First-principles data

Within r2SCAN+rVV10, orthorhombic KLiY2Se4 (No. 63) is found to have an avg. Bader charge (K) of 0.82 e, an avg. Bader charge (Li) of 0.86 e, an avg. Bader charge (Y) of 1.97 e and an avg. Bader charge (Se) of -1.41 e. Within r2SCAN meta-GGA, cubic Hf6Co7Ga16 (No. 225) is found to have an avg. Bader charge (Hf) of 1.38 e, an avg. Bader charge (Co) of -0.63 e and an avg. Bader charge (Ga) of -0.24 e. Within r2SCAN meta-GGA, orthorhombic CuCoIrS4 (No. 74) is found to have an avg. Bader charge (Cu) of 0.60 e, an avg. Bader charge (Co) of 0.81 e, an avg. Bader charge (Ir) of 0.64 e and an avg. Bader charge (S) of -0.51 e. AcAsO4 (P21/c) was studied in r2SCAN meta-GGA, where its avg. Bader charge (Ac) equals 2.42 e, its avg. Bader charge (As) equals 2.81 e and its avg. Bader charge (O) equals -1.31 e. ThV4O12 (I41/acd) was studied in r2SCAN meta-GGA, where its avg. Bader charge (Th) equals 2.97 e, its avg. Bader charge (V) equals 2.30 e and its avg. Bader charge (O) equals -1.01 e. Within r2SCAN meta-GGA, tetragonal BaAuGa2Sn (No. 107) is found to have an avg. Bader charge (Ba) of 1.28 e, an avg. Bader charge (Au) of -1.08 e, an avg. Bader charge (Ga) of 0.10 e and an avg. Bader charge (Sn) of -0.40 e. cubic Ca6Ge2NF (No. 225) was studied in r2SCAN meta-GGA, where its avg. Bader charge (Ca) equals 1.34 e, its avg. Bader charge (Ge) equals -2.56 e, its avg. Bader charge (N) equals -2.01 e and its avg. Bader charge (F) equals -0.92 e. Within r2SCAN meta-GGA, trigonal Sc3Sb2S (No. 164) is found to have an avg. Bader charge (Sc) of 1.59 e, an avg. Bader charge (Sb) of -1.58 e and an avg. Bader charge (S) of -1.61 e. monoclinic CoP4O12 (No. 4) was studied in r2SCAN+U, where its avg. Bader charge (Co) equals 1.92 e, its avg. Bader charge (P) equals 3.88 e and its avg. Bader charge (O) equals -1.45 e. Within r2SCAN meta-GGA, orthorhombic ScPdAs (No. 62) is found to have an avg. Bader charge (Sc) of 1.62 e, an avg. Bader charge (Pd) of -0.54 e and an avg. Bader charge (As) of -1.07 e. Within r2SCAN meta-GGA, BaZnAl2 (R-3m) is found to have an avg. Bader charge (Ba) of 1.13 e, an avg. Bader charge (Zn) of -1.47 e and an avg. Bader charge (Al) of 0.17 e. Within r2SCAN meta-GGA, Ti3NbMn8 (P3m1) is found to have an avg. Bader charge (Ti) of 1.21 e, an avg. Bader charge (Nb) of 0.51 e and an avg. Bader charge (Mn) of -0.52 e. Within r2SCAN+U, monoclinic FeInGaF6 (No. 5) is found to have an avg. Bader charge (Fe) of 1.60 e, an avg. Bader charge (In) of 0.99 e, an avg. Bader charge (Ga) of 2.18 e and an avg. Bader charge (F) of -0.80 e. Li2SrNpF8 (C2) was studied in r2SCAN+U, where its avg. Bader charge (Li) equals 0.92 e, its avg. Bader charge (Sr) equals 1.73 e, its avg. Bader charge (Np) equals 2.87 e and its avg. Bader charge (F) equals -0.80 e. Within r2SCAN meta-GGA, orthorhombic LaYNi2Al4 (No. 38) is found to have an avg. Bader charge (La) of 1.29 e, an avg. Bader charge (Y) of 1.60 e, an avg. Bader charge (Ni) of -3.04 e and an avg. Bader charge (Al) of 0.80 e. Within r2SCAN+rVV10, trigonal TbPuPBr2 (No. 156) is found to have an avg. Bader charge (Tb) of 1.75 e, an avg. Bader charge (Pu) of 1.52 e, an avg. Bader charge (P) of -1.84 e and an avg. Bader charge (Br) of -0.71 e. Within r2SCAN meta-GGA, monoclinic La(CN2)Br (No. 11) is found to have an avg. Bader charge (La) of 2.14 e, an avg. Bader charge (C) of 1.76 e, an avg. Bader charge (N) of -1.60 e and an avg. Bader charge (Br) of -0.70 e. cubic Ta4Ir2N (No. 227) was studied in r2SCAN meta-GGA, where its avg. Bader charge (Ta) equals 1.42 e, its avg. Bader charge (Ir) equals -1.91 e and its avg. Bader charge (N) equals -1.85 e. Within r2SCAN meta-GGA, NaAg3TiS4 (P-43m) is found to have an avg. Bader charge (Na) of 0.90 e, an avg. Bader charge (Ag) of 0.37 e, an avg. Bader charge (Ti) of 1.73 e and an avg. Bader charge (S) of -0.94 e. Within r2SCAN+U, Fe3V2W(PO4)6 (R3) is found to have an avg. Bader charge (Fe) of 2.05 e, an avg. Bader charge (V) of 1.66 e, an avg. Bader charge (W) of 2.98 e, an avg. Bader charge (P) of 3.90 e and an avg. Bader charge (O) of -1.49 e. triclinic MnCl3F4 (No. 2) was studied in r2SCAN+rVV10, where its avg. Bader charge (Mn) equals 2.17 e, its avg. Bader charge (Cl) equals 0.09 e and its avg. Bader charge (F) equals -0.61 e. Within r2SCAN+rVV10, monoclinic C6H5N3O (No. 14) is found to have an avg. Bader charge (C) of 0.65 e, an avg. Bader charge (H) of 0.29 e, an avg. Bader charge (O) of -1.26 e and an avg. Bader charge (N) of -1.35 e. orthorhombic Rb2CrTiS4 (No. 70) was studied in r2SCAN+rVV10, where its avg. Bader charge (Rb) equals 0.84 e, its avg. Bader charge (Cr) equals 1.17 e, its avg. Bader charge (Ti) equals 1.73 e and its avg. Bader charge (S) equals -1.14 e. Within r2SCAN meta-GGA, cubic TiVRuAl (No. 216) is found to have an avg. Bader charge (Ti) of 1.24 e, an avg. Bader charge (V) of 0.41 e, an avg. Bader charge (Ru) of -2.72 e and an avg. Bader charge (Al) of 1.07 e.